First-principles data

* Cl substituting for Ru at the Σ5 (210)[001] symmetric tilt grain boundary in CsCl-type RuAl, substituting for Ru 0.2 Å from the boundary plane, one solute atom per 1.19 nm²: DFT-r2SCAN (remark: not checked against measurements) segregation energy from a substitutional site in bulk RuAl (negative if bound) -0.22 eV